First-principles data

ωB97X-D3(BJ) gives the transition state of the gas-phase protolysis RuCp2 + CH3CH2OH → Ru(CH3CH2O)Cp + CpH (singlet pathway) a length of the breaking Ru–C bond of 2.23 Å, a breaking-bond Ru-C MBO of 1.09, a length of the breaking H–O bond of 1.32 Å, a breaking-bond H-O MBO of 0.31, a Ru-O distance (forming bond) of 2.04 Å and a MBO of the forming Ru–O bond of 0.42. ωB97X-D3(BJ) predicts that the gas-phase ligand exchange Ru(CH3)Cp(CO)2 + Zn(C2H5)2 → Ru(C2H5)Cp(CO)2 + Zn(C2H5)(CH3) has a Ru-C bond length in the first product (bond formed by the reaction) of 2.13 Å, a Mayer bond order of the new Ru-C bond in the first product of 0.91, a Hirshfeld stockholder charge on the first product's ruthenium atom of 0.33 e, a Zn-C distance (new bond, second product) of 1.94 Å, a Mayer bond order of the new Zn-C bond in the second product of 1.01 and a Hirshfeld charge on Zn in the second product of 0.48 e. ωB97X-D3(BJ) gives the gas-phase protolysis Ru(CH3)Cp(CO)2 + CH3OH → Ru(CH3O)(CH3)(CO)2 + CpH a d(Ru-C) for the reacting bond of reactant 1 of 2.25 Å, a Mayer bond order of the reacting Ru-C bond in the first reactant of 1.84, a Ru partial charge in the first reactant (Hirshfeld scheme) of 0.33 e, a length of the reacting H–O bond in the second reactant of 0.96 Å and a H–O Mayer bond order in the second reactant (reacting bond) of 0.98. ωB97X-D3(BJ) gives an intermediate of the gas-phase reaction Ru(cyclo[CHCHCHCHN])(EtCp) + Si(NH2)4 → Ru(cyclo[CHCHCHCHN])(NH2) + Si(NH2)3(cyclo[C(CH2CH3)CHCHCHCH]) (singlet, with both the old and the new bonds; second reactant: a molecular model of an amino group; surface modeled: silicon nitride) a Ru–C distance (bond broken in the reaction) of 2.19 Å, a Mayer bond order (MBO) of the Ru–C bond cleaved during the reaction of 1.17, a Si–N distance (bond broken in the reaction) of 1.94 Å, a Mayer bond order (MBO) of the Si–N bond cleaved during the reaction of 0.79, a Ru–N distance (bond formed in the reaction) of 2.06 Å and a Mayer bond order of the Ru–N bond formed in the reaction of 0.63.